Computed values

* Pt4Rh (space group I4/m): r²SCAN maximum local magnetic moment 1.01 Bohr magnetons, Js 0.37 T, absolute DOS spin polarization at EF 6 %, ferromagnetic stabilization energy relative to the lowest competing magnetic order 46 meV per magnetic atom
* W7RuZr24N48 (space group Cm): r²SCAN enthalpy of formation -1.37 eV/atom
* Ni16Nb6Ge3As4 (space group I4/mmm), carbon interstitial defect (C_i): r²SCAN binding energy of a single interstitial C atom 2.60 eV, lattice volume expansion due to a single carbon interstitial 1.2 Å3
* Cd7Pt3 (space group I4/mmm): r²SCAN net spin moment 0.00 μ_B/atom
* Au4La2Rb (space group I4/mmm): r²SCAN enthalpy of formation -0.70 eV/atom
* Cu2B2O5(10-2) (space group P-1): r²SCAN E_surf 0.19 J/m2
* ZrUC2 (space group I4_1/amd): r²SCAN maximum local magnetic moment 0.68 Bohr magnetons, Js 0.00 T, absolute DOS spin polarization at EF 0.00 %, ferromagnetic stabilization energy relative to the lowest competing magnetic order -7 meV per magnetic atom
* BiW2O7 (space group I4/mmm): r²SCAN+rVV10 shear modulus 69 GPa, E-modulus 164 GPa
* Hf4Sc6RbCsN12(001) (space group P2/m): r²SCAN E_surf 0.25 J/m2
* Ta29BiN50 (space group Amm2): r²SCAN net spin moment 0.00 μ_B/atom
* Ni2TaTeSe (space group Pnma): r²SCAN+rVV10 shear modulus 27 GPa, E-modulus 70 GPa
* PaCsO3 (space group Pm-3m): r²SCAN enthalpy of formation -3.30 eV/atom
* Ga2Ca6As2Se5 (space group R3m): DD-r²SCANH with spin-orbit coupling calculated band gap 1.27 eV
* MgHf6N3S6 (space group P-31m): r²SCAN shear modulus 65 GPa, E-modulus 159 GPa
* W2P(10-1) (space group P2_1/m): r²SCAN E_surf 2.53 J/m2
* TcIn31O31N (space group Cm): r²SCAN shear modulus 28 GPa, E-modulus 76 GPa
* Al23GdGeSi5O48 (space group P1): r²SCAN enthalpy of formation -3.16 eV/atom
* Pa3BaN3Te (space group P4/nmm): r²SCAN (remark: the magnetic order is undecided) maximum local magnetic moment 0.62 Bohr magnetons, Js 0.00 T, absolute DOS spin polarization at EF 0.00 %, ferromagnetic stabilization energy relative to the lowest competing magnetic order -2 meV per magnetic atom
* ordered Sc2Se2.5S0.5 (space group F222): HSE06 calculated min. direct gap 1.46 eV
* Sc5AgIn2 (space group Cmmm), (110) surface: r²SCAN E_surf 1.26 J/m2
* AuPd3S4 (space group Pmmm): r²SCAN shear modulus 17 GPa, E-modulus 47 GPa
* CuNi7Ge2Si2(22-41) (space group P-62m): r²SCAN DFT-r2SCAN adsorption energy of atomic hydrogen -0.79 eV
* Cr3BO6 (space group Pnma), (110) surface: r²SCAN E_surf 1.80 J/m2
* Al2Be13Si13P28(100) (space group P1): r²SCAN (remark: may be polar) E_surf 1.23 J/m2